| Formula | Space group | System | experiment | Theory | Result |
|---|---|---|---|---|---|
| W<sub>4</sub>VMnSe<sub>12</sub> | P1, No. 1 | - | - | HSE06 | calculated E<sub>g</sub> 0.0 eV |
| Mn2HfAl | Fm-3m | - | - | r²SCAN | mass density 8.44 g/cm³; decomposition energy (negative if stable) 105 meV atom⁻¹; atomisation energy per atom 4.32 eV/atom; Fermi-level density of states 0.80 per eV per atom |
| (0001)-oriented TiKO<sub>2</sub> surface | R-3m, No. 166 | - | - | RPBE | E<sub>ads</sub>(H) from RPBE -0.04 eV; energy of adsorption of OH (GGA-RPBE) -1.24 eV; RPBE-calculated ΔE<sub>ads</sub>(H) − ΔE<sub>ads</sub>(OH) 1.20 eV |
| CoTiSi | Pnma, No. 62 | - | - | PBEsol | mass density 5.91 g/cm³; decomposition energy (negative if stable) -73 meV atom⁻¹; Fermi-level density of states 0.88 per eV per atom |
| Ti<sub>7</sub>NiO<sub>16</sub> | P2<sub>1</sub>/m, No. 11 | - | - | r²SCAN | formation energy per atom -3.0 eV/atom |
| Ti<sub>48</sub>Si<sub>15</sub>I | P-6m2, No. 187 | spin-unpolarized | - | r²SCAN | mean atomic volume 16 A^3/atom |
| PbS | P63/mmc | - | PbS (Fm-3m): formation enthalpy = -0.5203 eV/atom (298 K) | rev-vdW-DF2 | formation energy per atom -0.6 eV/atom |
| KTh2Ga2Ge2N2 | P-3m1 | - | - | r²SCAN+rVV10 | modulus of elasticity in shear 16 GPa; Young's modulus (Y) 44 GPa |
| AlBa<sub>3</sub>HO<sub>4</sub> | Pnma, No. 62 | - | - | r²SCAN | r2SCAN electronic dielectric constant 3.70 |
| TlAcTe2 | R-3m | - | - | r²SCAN+rVV10 | calculated E<sub>g</sub> 1.5 eV |
| Hf<sub>8</sub>ON<sub>2</sub> | C2/m, No. 12 | - | - | r²SCAN+rVV10 | magnetization M 0.0 μB per atom |
| Zn3Be8GeTe12 | P1 | - | - | r²SCANh | calculated E<sub>g</sub> 1.4 eV |